Simulation summary

[TM] PbCdSe2 (space group P3m1): me* = 0.23 m0
[vdW-DF2] Ti2FeIr2PdZnGa (space group I212121): total magnetic moment per atom = 0.03 μB per atom
[PBEsol] N₆Zn (space group C2, no. 5), +2.4% (010) biaxial strain, out-of-plane dimension fixed (remark: doubtful): me* = 1.37 m0
[v2-sregTM] MoRu₆ (space group C2/m, no. 12): mean density of states in a window of roughly ±0.2 eV centred on EF = 1.083 states/eV per atom